First-principles data

Calculations on a slab model of the monoclinic HfO2 (111) surface (P21/c, free-standing, 3 cation layers) (in-plane lattice relaxed, with areas as cut, bare) with r²SCAN+rVV10 (remark: not checked against measurements) yield an average bond length of 2-fold coordinated surface O of 1.98 Å, an average Bader charge of 2-fold coordinated surface O of -1.26 e, an average bond length of 3-fold coordinated surface O of 2.12 Å, an average Bader charge of 3-fold coordinated surface O of -1.33 e, an average bond length of 4-fold coordinated surface O of 2.19 Å and an average Bader charge of 4-fold coordinated surface O of -1.34 e.